Relaxed structures from a DFT study of the aqueous equilibrium [Sb(C2H4NO2)(OH)2(H2O)] + C2H5NO2 ⇌ [Sb(C2H4NO2)2(OH)(H2O)] + H2O; ligand, in any protonation state: glycinate

They can include metastable forms and fragments. Learned potentials proposed many of the starting structures.

A dissolved species (4 C, 11 H, 2 N, 6 O and 1 Sb atoms, singlet), relaxed in B3LYP-D4 in a continuum of water:
24
pbc="F F F"
Sb 0.749 -0.17 0.024
N -0.689 0.524 -1.77
C -0.483 -0.285 -2.98
C -0.175 -1.748 -2.652
O -0.296 -2.596 -3.554
O 0.225 -2.003 -1.464
H -1.65 0.424 -1.429
H -0.555 1.517 -1.98
H 0.388 0.112 -3.525
H -1.349 -0.239 -3.656
N -0.095 1.881 0.846
C -0.187 1.921 2.315
C 0.877 1.051 2.985
O 1.435 0.158 2.256
O 1.121 1.23 4.19
H 0.553 2.601 0.51
H -1.006 2.097 0.432
H -1.166 1.524 2.62
H -0.107 2.949 2.694
O 1.785 -2.524 0.871
O -0.902 -0.893 0.919
H -1.223 -1.652 0.406
H 1.392 -2.775 1.721
H 1.356 -3.103 0.218

A dissolved species (4 C, 9 H, 2 N, 5 O and 1 Sb atoms, singlet), relaxed in B3LYP-D4 in a continuum of water:
21
pbc="F F F"
Sb 0.404 -0.459 0.138
N -1.038 -1.286 2.003
C -2.032 -2.205 1.448
C -2.339 -1.916 -0.02
O -1.488 -1.199 -0.686
O -3.354 -2.394 -0.536
H -1.48 -0.459 2.411
H -0.485 -1.732 2.737
H -1.633 -3.232 1.48
H -2.978 -2.203 2.01
N 2.32 1.192 -0.171
C 2.089 1.973 -1.385
C 1.162 1.263 -2.37
O 0.396 0.322 -1.91
O 1.137 1.621 -3.551
H 2.46 1.792 0.644
H 3.151 0.604 -0.261
H 3.02 2.236 -1.911
H 1.585 2.917 -1.12
O -0.567 1.187 0.778
H -0.333 1.98 0.27

A dissolved species (4 C, 9 H, 2 N, 5 O and 1 Sb atoms, singlet), relaxed in B3LYP-D4 in a continuum of water:
21
pbc="F F F"
Sb -0.951 -0.359 -0.422
N 0.628 -1.385 1.008
C 1.167 -2.693 0.587
C 2.206 -2.606 -0.539
O 2.531 -1.464 -0.979
O 2.679 -3.699 -0.932
H 0.135 -1.491 1.9
H 1.391 -0.722 1.179
H 1.642 -3.2 1.441
H 0.336 -3.331 0.249
N -1.886 1.683 -1.139
C -1.48 2.762 -0.23
C -1.131 2.224 1.152
O -0.882 0.942 1.241
O -1.059 2.974 2.12
H -2.904 1.571 -1.145
H -1.598 1.871 -2.103
H -0.572 3.247 -0.62
H -2.258 3.53 -0.128
O 0.619 0.383 -1.384
H 1.388 -0.238 -1.257

A dissolved species with 12 outer waters (4 C, 35 H, 2 N, 18 O and 1 Sb atoms, singlet), relaxed in B3LYP-D4 in a continuum of water:
60
pbc="F F F"
Sb 1.89 0.237 -0.656
N 0.725 1.123 -2.485
C 1.071 0.426 -3.73
C 1.2 -1.079 -3.505
O 1.037 -1.852 -4.471
O 1.491 -1.46 -2.321
H -0.283 1 -2.303
H 0.875 2.14 -2.587
H 2.046 0.789 -4.093
H 0.327 0.613 -4.517
N 1.273 2.342 0.263
C 0.921 2.326 1.69
C 1.572 1.172 2.438
O 2.199 0.305 1.764
O 1.431 1.125 3.687
H 2.11 2.913 0.11
H 0.518 2.796 -0.264
H -0.166 2.209 1.789
H 1.198 3.27 2.184
O 2.758 -2.095 0.453
O 0.083 -0.399 -0.031
H -0.352 -0.991 -0.69
H 2.463 -1.923 1.361
H 2.178 -2.819 0.108
O -0.68 -3.807 -3.589
H 0.02 -3.218 -3.959
H -0.194 -4.452 -3.051
O 0.552 4.079 -2.664
H 1.265 4.604 -2.271
H -0.14 4.029 -1.965
O -0.774 -1.543 2.271
H -0.342 -1.087 1.507
H -0.087 -1.607 2.976
O -0.94 2.05 4.691
H -0.045 1.799 4.355
H -0.999 3.008 4.557
O -2.019 1.333 0.29
H -2.301 1.179 1.224
H -1.222 0.758 0.189
O -2.498 0.569 2.899
H -1.922 -0.218 2.755
H -1.993 1.13 3.532
O -1.6 -2.059 -1.601
H -1.278 -2.654 -2.319
H -1.682 -2.644 -0.816
O 1.141 -1.542 4.277
H 0.741 -1.636 5.155
H 1.33 -0.576 4.181
O -1.254 -3.652 0.634
H -1.116 -2.985 1.356
H -1.794 -4.362 1.012
O 1.14 -3.846 -0.861
H 1.098 -3.113 -1.511
H 0.283 -3.826 -0.383
O -1.383 3.767 -0.698
H -1.396 4.414 0.023
H -1.654 2.904 -0.285
O -2.277 0.523 -2.403
H -2.435 0.928 -1.528
H -2.108 -0.418 -2.176

A dissolved species with 12 outer waters (4 C, 33 H, 2 N, 17 O and 1 Sb atoms, singlet), relaxed in B3LYP-D4 in a continuum of water:
57
pbc="F F F"
Sb 1.313 -2.135 -0.858
N 0.204 -3.452 0.934
C -1.235 -3.519 0.685
C -1.601 -3.22 -0.765
O -0.704 -2.7 -1.535
O -2.755 -3.456 -1.153
H 0.41 -3.063 1.856
H 0.632 -4.38 0.893
H -1.663 -4.497 0.951
H -1.752 -2.76 1.291
N 3.2 -0.478 -0.984
C 3.371 -0.159 -2.401
C 2.049 -0.163 -3.161
O 1.073 -0.866 -2.659
O 1.944 0.447 -4.226
H 3.026 0.386 -0.454
H 4.045 -0.905 -0.602
H 3.997 -0.93 -2.879
H 3.862 0.812 -2.565
O 0.43 -0.692 0.222
H 0.463 0.213 -0.19
O -1.657 1.802 -2.676
H -2.418 1.466 -2.151
H -1.474 1.064 -3.298
O 0.021 2.591 6.057
H 0.603 2.15 6.696
H -0.872 2.302 6.306
O 0.845 -0.663 2.895
H 0.701 -0.675 1.913
H 0.064 -1.102 3.264
O 2.892 2.417 -0.192
H 2.906 2.67 0.759
H 1.942 2.304 -0.415
O -3.547 -1.576 -3.02
H -2.723 -1.292 -3.477
H -3.267 -2.32 -2.437
O 0.236 1.849 -0.69
H -0.305 2.162 0.076
H -0.387 1.85 -1.461
O -2.212 -0.166 1.025
H -1.341 -0.483 0.702
H -2.742 0.006 0.214
O -3.665 0.467 -1.259
H -4.572 0.789 -1.148
H -3.72 -0.295 -1.9
O 2.96 3.139 2.51
H 3.7 2.707 2.962
H 2.146 2.727 2.9
O -1.219 -0.552 -4.131
H -0.991 -0.569 -5.073
H -0.381 -0.756 -3.649
O 0.661 2.016 3.422
H 0.733 1.034 3.311
H 0.429 2.174 4.366
O -1.308 2.422 1.518
H -0.646 2.335 2.244
H -1.704 1.522 1.436
